1. O interstitial defect in amorphous InGaZnO4, where the defect of charge 0 is a peroxide species, first O coordinated to Ga at 1.88 Å and Zn at 2.07 Å, second to Zn at 2.00 and 2.22 Å: HSE06 (relaxed in HSE06) (remark: a learned potential made the glass; not checked against measurements, and a related check on crystals missed; one site in one model; includes a lasting rearrangement of the glass; a lower form of another sort isn't counted) E_c − ε(0/1−) 0.90 eV, E_c − ε(1−/2−) 1.50 eV, ε(0/1−) − E_v 1.74 eV, ε(1−/2−) − E_v 1.14 eV